First-principles data

| Formula | Symmetry | Case | measured | Method | Remark | γ_surf [J/m^2] |
|---|---|---|---|---|---|---|
| tetrataenite (NiFe) | - | (110) face, 3.6 Å film | - | GGA-PBE | - | 2.28 |
| CdSe | Fm-3m | (110) surface, 4.0 Å film | - | r²SCAN | - | 0.41 |
| Mn-Co-Ni compound Mn2CoNi | P4/mmm, no. 123 | (110) face, 6.1 Å film | - | PET-OMat-S (machine-learned potential) | - | 2.11 |
| niobium arsenide NbAs | I4_1md, no. 109 | (100) face, 6.9 Å film | - | r²SCAN | doubtful: it includes the strain energy of another functional's geometry | 2.31 |
| Fe | Fm-3m | (001) surface, 3.4 Å film | Fe (Im-3m): mean surface energy 1.95 J/m² (in ultra high vacuum or helium) | MEAM (force field) | - | 2.33 |
| nickel palladium silicide NiPdSi2 | Pmn2_1, no. 31 | (100) face, 6.8 Å film | - | PET-OMat-S (machine-learned potential) | - | 1.36 |
| alpha-quartz SiO2(0001) | - | 9.1 Å film | SiO2 (quartz, P3121): mean surface energy 0.78 J/m² (powder) | GGA-PBEsol | - | 2.38 |
| hafnium titanium silicide HfTiSi4 | F222, no. 22 | (110) face, 6.3 Å film | - | GGA-PBEsol | - | 2.38 |
| RbTlTe | Pnma | (010) surface, 5.1 Å film | - | GGA-PBEsol | - | 0.18 |
| PtPdSi2 | P21/m | (010) surface, 5.3 Å film | - | GGA-PBE | - | 1.34 |
| MgZnNF(11-20) | P-6m2, no. 187 | 5.3 Å film | - | GGA-PBEsol | - | 0.72 |
| In2CO(11-20) | P3m1, no. 156 | 3.7 Å film | - | GGA-PBE | - | 0.71 |